YScP2 [P4/mmm, #123]
functional: r²SCAN
ρλ product along the least favorable axis: 89.9 ×10⁻¹⁶ Ω m²

Au2AgAl [P4/mmm]
functional: r²SCAN
mean Bader effective charge QB of Au: -1.10 e
mean Bader effective charge QB of Ag: 0.18 e
mean Bader effective charge QB of Al: 2.02 e